Simulation summary

When NbWTi2O8 in Cm (+0.5% biaxial strain in the (001) plane) is calculated with DFT-PBEsol, the V/N is 12 Å³ per atom.
We ran optB88-vdW on Ge2S2TeSe in No. 156 and found that its mean density of states in a window of roughly ±0.4 eV centred on EF is 0.430 states/eV per atom.
We ran DFT-PBE on Cr2CoP3 in Pm and found that its largest on-site spin moment is 1.360 μB.
We ran DFT-r2SCAN on 3C-SiC in F-43m and found that its relative total energy (Cm phase taken as zero) is -302.6 meV atom⁻¹.
When CoCuAl in P3m1 is calculated with EAM (force field) (remark: doubtful: it relaxed to a cell whose proportions differ from the given one's by over 8%), the V/N is 13 Å³ per atom.
We ran PET-OMat-S (machine-learned potential) on In6PNAs4 in No. 25 (+2.4% biaxial strain in the (001) plane) and found that its strain energy is 6.887 meV atom⁻¹ and its average in-plane stress (σxx + σyy)/2 (tensile > 0) is 1.669 GPa.
When Nb2CSi in No. 59 (at 16 GPa) is calculated with DFT-r2SCAN, the maximum first-shell C–neighbour separation r_max is 2.343 Å and the relative volume variation is -7.032 %.
We ran DFT-PBEsol on δ-titanium dihydride (-1.2% uniaxial strain along [111]) and found that its minimum optical phonon frequency ω_min at the Γ point (imaginary modes negative) is 1141 cm-1.
When Fe2IrPdNi4 in No. 47 is calculated with PET-OMat-S (machine-learned potential), the V/N is 12 Å³ per atom.
When Mg2Cd4S3Se3 in No. 156 (at 4 GPa) is calculated with HSE06@PBE, the calculated smallest valence-to-conduction band gap at the same k-point is 2.006 eV.
When BSbO4 in No. 152 is calculated with SevenNet-0 (machine-learned potential), the stiffness matrix element C44 is 27.48 GPa, the polycrystalline Poisson's ratio ν (Hill average) is 0.240, the longitudinal acoustic velocity (polycrystalline average) is 4.106 km s⁻¹, the shear sound speed (polycrystalline) is 2.401 km s⁻¹ and the elastic-constant Debye temperature TD is 344.2 K.
We ran DFT-r2SCAN on HfWO5 in No. 25 (-1% biaxial strain in the (001) plane) and found that its average electron effective mass is 1.00 m0.
When Cs2Ni4O7 in P-31m is calculated with PBE+U, the largest on-site spin moment is 1.990 μB.
When ScZnTl in No. 194 is calculated with MACE-MPA-0 (machine-learned potential), the V/N is 21 Å³ per atom.
We ran RPBE on SrNbO3 in Cmcm (at 5 GPa) (remark: doubtful: it includes the strain energy of another functional's geometry) and found that its enthalpy relative to the Pm-3m phase is 139.1 meV atom⁻¹.
We ran DFT-r2SCAN on Cu3Au-type Ni3Pt and found that its mean density of states in a window of roughly ±0.2 eV centred on EF is 1.267 states/eV per atom, its avg. Fermi velocity vF is 2.881 10⁵ m/s, its spin polarisation near the Fermi level is -75.26 % and its largest on-site spin moment is 0.870 μB.
We ran HSE06@PBE on Sr4As2O in No. 139 (+3% uniaxial strain along [110], other dimensions held) and found that its calculated E_gap is 1.9 eV.
When MgPtAgGa in No. 216 (at 4 GPa) is calculated with DFT-PBEsol, the mean density of states in a window of roughly ±0.2 eV centred on EF is 0.303 states/eV per atom and the avg. Fermi velocity vF is 10.65 10⁵ m/s.
When Ta2Mo2S5Se3 in No. 6 is calculated with PBE+D3(BJ) (remark: doubtful), the mean density of states in a window of roughly ±0.4 eV centred on EF is 0.461 states/eV per atom.
We ran SevenNet-l3i5 (machine-learned potential) on bcc Fe in Im-3m and found that its bulk modulus B0 is 103 GPa. In the lab, it shows a bulk modulus of 160 GPa (approximate).
When a sheet of HfSnS2Se2 (-1.5% uniaxial strain in its plane, at right angles to a shortest lattice vector) is calculated with DFT-PBEsol, the WF is 5.9 eV.
We ran r²SCAN+D3(BJ) on In2Ga6Se5S3 in P3m1 (-2.25% biaxial strain in the (0001) plane) and found that its V/N is 24 Å³ per atom.
We ran HSE06@PBE on LiPS3 in No. 12 and found that its calculated E_gap is 2.8 eV.
We ran PBE+D3(BJ) on defect chalcopyrite CdAl2Te4 and found that its V/N is 32 Å³ per atom.
We ran DFT (LDA) on YScAlN3 in No. 156 and found that its Hill shear modulus is 130.7 GPa, its Hill Young's modulus EH is 326.1 GPa, its stiffness matrix element C11 is 390.9 GPa, its stiffness matrix element C12 is 138.6 GPa and its stiffness matrix element C13 is 107.6 GPa.
We ran DFT-PBEsol on Co2NiSi6 in No. 139 (+1.6% biaxial strain in the (110) plane, other dimensions held) and found that its mean density of states in a window of roughly ±0.2 eV centred on EF is 0.279 states/eV per atom.
When 4H-copper (+1% uniaxial strain along [11-20]) is calculated with GFN1-xTB (tight binding) (remark: without LO-TO splitting), the ω_max(Γ) is 149 cm-1.
When ZnHg5S6 in Pm (on the lattice of CdHg5S6) is calculated with DFT-PBE, the mean nearest-neighbor separation is 2.546 Å and the ⟨d⟩ from the Zn site to its 4 NNs is 2.449 Å.
When Sn2GeSiO8 in Cmmm is calculated with SCAN, the average electron effective mass is 0.23 m0.
We ran MACE-MPA-0+D3(BJ) (machine-learned potential) on In6P3As2Sb in No. 156 and found that its enthalpy of formation is -0.1 eV/atom.
We ran GFN1-xTB (tight binding) on SiGe7 in P-43m (remark: without LO-TO splitting) and found that its ω_max(Γ) is 306 cm-1.
When InLiO in No. 123 (+1.6% biaxial strain in the (110) plane, other dimensions held) is calculated with PET-MAD-S 1.6 (machine-learned potential), the strain energy is 6.445 meV atom⁻¹ and the average in-plane stress (σxx + σyy)/2 (tensile > 0) is 4.417 GPa.